DFT results

With ωB97X-D3(BJ), we obtain for gaseous GeH2(NH3) (name: amminedihydridogermanium) an energy of zero-point vibrations of 1.432 eV, a lowest harmonic wavenumber ν̃_min of 135 cm⁻¹ and a maximum harmonic wavenumber ν̃_max of 3638 cm⁻¹.
With RPBE+D4, we obtain for interstitial F at the coincidence interface of Si-terminated CoSi2(111) with two sheets of graphene (one solute atom per 1.10 nm², matched at 3:7 surface cells, rotated by 10.9°, graphene strained by 0.1% and 0.1%) (remark: not checked against measurements; an idealized interface, with no sites tried inside the graphene) a segregation energy at the most stable site, relative to an interstitial site in bulk CoSi2 (negative = favourable) of -4.29 eV.
Calculations on the gas-phase dissociative ionization e⁻ + Si(NH2)(NMe2)2 → Si(NMe2)2 + NH2⁺ + 2 e⁻ with B2GP-PLYP-D3(BJ)//ωB97X-D3(BJ) (remark: not checked against measurements) yield a 0 K thermochemical threshold energy of 13.57 eV.
Calculations on a free-standing Hf0.5Zr0.5O2 slab (parent phase: polar orthorhombic Pca21, orientation: (100), cation layers: 6) (polar axis c, Hf and Zr in alternate planes, 1×2 cell, bare, doped with 2 Y for Hf and 1 O vacancy per 51 Å² cell, dopants in the outermost cation layer at the face with the lower vacuum level before doping) with r2SCAN+rVV10 (remark: not checked against measurements; the doped film is only metastable) yield a ⟨ECoN⟩ of Y of 4.6, an average length of the bonds formed by yttrium of 2.204 Å, an average Bader effective charge of Y of 2.21 e, a minimum distance between yttrium atoms of 3.79 Å, a distance from the O vacancy to the nearest Y atom of 2.42 Å and an average bond vector change in regions remote from the dopants of 0.02 Å.
With LC-ωPBE-D3(BJ)/SMD//B3LYP-D4, we obtain for HF attack on a Sn(OH)3-OSn(OH)3 cluster representing SnO2 with Sn–O bond rupture in aqueous medium (with 4 extra explicit water molecules and 1 M etchant, route where the new group first attaches to the metal) (remark: this method missed its lab check; the metal has fewer neighbors than in many solids, so may react far more easily than its film; the metal may hold too few waters; ωB97M-V's barriers on metals are below measured ones; forms with a further bridge, which can be much lower, were left out) a ΔG‡(25 °C, largest rise from reactants or any earlier minimum) of 59.9 kJ mol⁻¹ and a per-bond log10 TST rate (rate in s⁻¹) for 1 M etchant at T = 25 °C of 2.3.
Calculations on S-decorated O vacancy near the interface of amorphous HfO2 on amorphous In2O3 (0.6 Å into the a-In2O3 from interface 1) with HISS (remark: one site in one model; one charge is only metastable; the glass itself may hold the carrier; the passivant doesn't stay bonded at the defect; includes a wider rearrangement of the stack; the same calculation in HSE06 missed its lab check) yield a +4/+3 CTL referenced to the VBM of amorphous In2O3 of 3.50 eV.
With rev-vdW-DF2//r2SCAN+rVV10, we obtain for MoO2Cl2 adsorbed on a full inhibitor layer of (dimethylamino)trimethylsilane (bound by SiMe3(NMe2) + H* → SiC3H9* + C2H7N; 3.4 per nm²), less one molecule per cell, on OH-terminated amorphous InGaZnO4 (6.9 OH nm⁻²) (simulation cell cross-section 1.16 nm²) (remark: not checked against measurements; one patch of a glass that a learned potential made; the slab has a lower form) a molecular adsorption energy (negative if bound) of -1.10 eV.
Calculations on an Ir_Hf center in monoclinic hafnium(IV) oxide (charge -3, atom: Hf with 7 O at 2.06 to 2.32 Å and 1 Ir at 2.66 Å, 2.7 Å from the defect) with PBEsol ΔSCF on r2SCAN geometries (remark: such values missed their lab check, which had only other elements; the frozen core may make Hf's shifts 10 to 20% too large) yield a Hf 4f core-level shift (CLS) referenced to the ideal bulk crystal of -1.02 eV.